Calculated properties

AgClF (C2/c) by HSE06 → mean atomic volume 20.8 Å³ per atom
MoO2Br2 (Cc) by r2SCAN+D4 → mean atomic volume 22.7 Å³ per atom
MgZnGa2 (Pnma) by r²SCAN → mean atomic volume 17.2 Å³ per atom
NaBC (P63/mmc) by r²SCAN → mean atomic volume 9.5 Å³ per atom